First-principles data

When an O atom (bonded to 2 In, 1 Ga and 1 Zn; 2.51 Å from the defect) at interstitial H (charge +1; as a hydroxyl; nearest metals Zn at 2.3 Å, Zn at 2.4 Å, In at 2.6 Å, Zn at 2.7 Å and Ga at 2.9 Å) in underdense amorphous InGaZnO<sub>4</sub> of density 4.75 g/cm³ is calculated with r²SCAN (remark: not checked against measurements; a learned potential made the glass; without the cell's charged background, about 0.2 eV higher per unit of positive charge; with the core hole its sign may differ), the O 1s XPS binding energy shift (initial-state approximation) referenced to the mean of all O sites in the defect-free film is 0.34 eV and the initial-state O 1s core-level shift (CLS) from the same atom's binding energy in the pristine structure is 0.24 eV.